Simulation summary

At the HSE06 on r2SCAN geometries level, Sb-doped 4H-SiC (P6₃mc, 1.56% of Si sites substituted, 7.6×10²⁰ cm⁻³) (ordered neutral h-site dopants, 4 C neighbors, undoped-host lattice (r2SCAN), site sym. 3m, w/o SOC) (remark: this method missed its lab check; another form is close in energy, and other methods may prefer it) shows an E_F − E_VBM of 3.374 eV, an optical effective mass of the conduction electrons of 0.412 mₑ and a plasma energy E_p without background dielectric screening of 1.59 eV.
At the RPBE//rev-vdW-DF2 level, the reaction SiF3N(CH3)2* → N(CH3)2* + SiF3* on Si-terminated MnP-type RhSi(011) (axes b < a < c) (remark: not checked against measurements) shows a surface reaction energy ΔE, each adsorbate in its own cell of -0.63 eV.
At the DFT-PBEsol level, the Pt interstitial in β-Ga2O3 (in the lowest-energy configuration along its migration path) (remark: not checked against measurements) shows a V_rel (q = 0) of 18.9 Å³.
According to DFT-HSE06, oxygen vacancy (V_O) close to the interface between amorphous HfO2 and amorphous In3GaZn2O8 (0.5 angstroms inside the In3GaZn2O8 (amorphous) from interface 2) (remark: one site in one model; one charge is only metastable; the glass itself may hold the carrier; this method missed its lab check) has a (+1/0) charge transition level above the VBM of amorphous In3GaZn2O8 of 2.34 eV.
According to RPBE//rev-vdW-DF2, the reaction NbCl5* + H* → NbCl4* + HCl* on Si-terminated NbSi2(10-12) (remark: a lower path, on which other bonds change too, may exist) has an activation energy relative to the separately adsorbed reactants of 2.25 eV.
At the rev-vdW-DF2//r2SCAN+rVV10 level, the reaction Ni* + 2 Cl* + 2 PF3(g) → Ni vacancy + NiCl2(PF3)2(g) at a top Ni atom (originally bonded to 5 Cl) on NiCl2(10-14) (1.44 nm² cell) (remark: not checked against measurements) shows an energy of the overall reaction per atom removed of 0.88 eV.
According to ωB97X-D3(BJ), gaseous [(InCl3)2]⁺ (doublet, cation of: indium trichloride dimer) has a net charge on each In atom from Hirshfeld population analysis of 0.63 e, a least positive Hirshfeld charge at a single Cl center of -0.12 e, a highest Hirshfeld charge on any Cl atom of 0.04 e, an integrated spin density on each In atom (Hirshfeld partitioning) of 0.01, a lowest Hirshfeld atomic spin density among the Cl atoms of 0.00 and a highest Hirshfeld atomic spin density on any Cl atom of 0.49.
At the DFT-r2SCAN level, a freestanding [111]-oriented nanowire, 0.49 nm in diameter, of Nb in Im-3m (3 atoms per unit cell) (remark: not checked against measurements; magnetic here, unlike the bulk, perhaps spuriously) shows an energy per atom relative to the bulk crystal at 0 K of 2.372 eV per atom and an energy relative to bulk, normalised to the nominal surface area (T = 0 K) of 2.56 J m⁻².